HSE06 (partly with r2SCAN force constants) + T-matrix and Boltzmann transport predicts that titanium on the carbon site (Ti(C)) in 4H-SiC (4H polytype, hexagonal (h) C site, charge +2, Ti relaxed off the site, like an interstitial beside a vacancy, no free-carrier scattering, averaged over directions) (remark: the same calculation in r2SCAN missed its lab check on dopants that give free carriers; the defect's scattering is probably a little low; from a small supercell, whose images affect the defect strongly) has a lattice thermal conductivity at 300 K for a defect concentration of 1 × 10¹⁷ cm⁻³ of 469 W/m-K, a lattice thermal conductivity κL (300 K, 1e18 defects/cm³) of 447 W/m-K, a phonon thermal conductivity at 300 K and a defect density of 1 × 10¹⁹ cm⁻³ of 335 W/m-K and a κ_latt(300 K) at a defect concentration of 1×10²⁰ cm⁻³ of 165 W/m-K.